Calculated properties

Compound; Space group; Functional; Calculated density [g/cm^3]; Energy above the convex hull of competing phases [meV per atom]; Cohesive energy of the solid [eV/atom]
Po3Se4; #152; r2SCAN+rVV10; 7.47; 9; 2.65